* methylated amorphous SiO2 (a model of SiOCH), with 2.8 Si-CH3 and 1.4 OH per nm², reaction O-H* + Hf(MeCp)2Me(OMe) → O-Hf(MeCp)2(OMe)* + CH4 (Hf(MeCp)2Me(OMe) = methoxo(methyl)bis(methylcyclopentadienyl)hafnium), 1.45 nm² cell, gas at 10 Pa: transition-state theory on optB88-vdW//r2SCAN+rVV10 (remark: r2SCAN+rVV10 missed its lab check on sticking probabilities; one patch of a glass that a learned potential made; the slab may have a lower form; with estimated vibrations) log10 of the rate constant from the adsorbed state in s⁻¹ at 250 °C 5.9
* amorphous Si3N4 with 4.3 NH2 and 4.3 NH per nm², reaction [C4H7O2]* + MoCl5 → Cl* + [C4H7O2]MoCl4 at a full inhibitor layer of butanoic acid (bound by nPrCOOH + NH2* → C4H7O2* + NH3; 4.3 per nm²), 1.16 nm² cell, gas at 10 Pa: transition-state theory on HSE06-D3(BJ)//r2SCAN+rVV10 (remark: not checked against measurements; a structure isn't fully relaxed; from a constrained structure, not a true saddle; its edge-sharing tetrahedra may be unusually reactive; its electronic state is in doubt; one patch of a glass that a learned potential made; other bonds change too; the slab has a lower form; with estimated vibrations) log10 of the rate constant from the adsorbed state in s⁻¹ at 400 °C -21.3
* amorphous HfO2 with 6.7 OH/nm², reaction O-H* + HfCp(NMe2)3 → O-Hf(C5H5)(NMe2)2* + HNMe2 (HfCp(NMe2)3 = (cyclopentadienyl)tris(dimethylamido)hafnium) at a full inhibitor layer of butyl(dimethylamino)dimethylsilane (bound by SiMe2(nBu)(NMe2) + H* → SiC6H15* + C2H7N; 2.5 per nm²), surface cell area 1.19 nm², p = 10 Pa: transition-state theory on optB88-vdW//r2SCAN+rVV10 (remark: not checked against measurements; from a constrained structure, not a true saddle; one patch of a glass that a learned potential made; with estimated vibrations) log10 of the rate constant from the adsorbed state in s⁻¹ at 250 °C -53.5
* clean (0001) surface of ruthenium, reaction Hf(NMe2)4 → Hf(NMe2)3* + NMe2* (Hf(NMe2)4 = tetrakis(dimethylamido)hafnium) at a full inhibitor layer of C6H6 (bound by C6H6 → C6H6*; 2.5 per nm²), less one molecule per cell,, surface cell area 1.57 nm², p = 10 Pa: transition-state theory on optB88-vdW//r2SCAN+rVV10 (remark: not checked against measurements; the inhibitors move aside, over an unknown barrier; with estimated vibrations) log10 of the rate constant from the adsorbed state in s⁻¹ at 250 °C 8.5